First-principles data

## TaV₃C₂N₂ (space group P3m1, trigonal)
DFT (PBEsol) results
min. optical phonon freq. at Γ (imag. as negative): 130.7 cm^-1
ρab (phonon-limited, 300 K): 58.17 μΩ·cm
c-axis resistivity due to electron-phonon scattering at 300 K: 107.1 μΩ·cm
λep: 0.721
electron mean free path at 300 K: 1.808 nm

## Ca₃Ta₂O₈ (space group R3̄m, rhombohedral)
DD-RSH-CAM+SOC results
calculated band gap Eg: 7.37 eV

## Sr₂CaMgO₄ (space group I4̄m2, tetragonal)
DFT (PBEsol) results
highest Γ-point phonon frequency of the simulation cell: 417.8 cm^-1

## ZrMo₃CN₃ (space group Amm2, orthorhombic), at the lattice parameters of ZrNb₃CN₃
HSE06 hybrid DFT results
calculated band gap Eg: 0.00 eV

## Sn₂Se₃ (tin sesquiselenide) (space group R3̄m, rhombohedral)
optB88-vdW results
bulk modulus: 36 GPa

## HfVSi₂C₄ (space group P3m1, trigonal)
r2SCAN meta-GGA results
cell volume per atom: 11.9 Å^3/atom

## Ir₄PdAuZn₆ (space group I4/mmm, tetragonal), under uniaxial strain of +1% in the [001] direction
r2SCAN meta-GGA results
cell volume per atom: 13.9 Å^3/atom

## NbNiPt (space group C2/c)
r2SCAN meta-GGA results
cell volume per atom: 14.4 Å^3/atom